When gaseous Cu(thd)2 (from the crystal with space group P21/c, 2 formula units per primitive cell) is calculated with r2SCAN on an unrelaxed geometry taken from a crystal, the energy of the S = 3/2 state relative to the S = 1/2 state is 288 kJ/mol. We ran r²SCAN on Sr-substituted polar orthorhombic Hf₀.₅Zr₀.₅O₂ with Sr on 3.12% of cation sites and 1.56% of the O sites vacant to compensate it ((001) layer biaxially strained by +1%, one Zr₁₆Hf₁₅SrO₆₃ quasirandom cell, no configurational averaging) (remark: not checked against measurements) and found that its mean static dielectric constant at fixed strain is 25.2, its film k value (static, out-of-plane, fixed strain) is 26.6, its average high-frequency dielectric constant ε_∞ is 4.81, its long-axis (a) static dielectric constant, strain-clamped is 21.5, its constant-strain static dielectric constant, b-axis component is 27.4 and its static dielectric constant along the polar c axis at fixed strain is 26.6.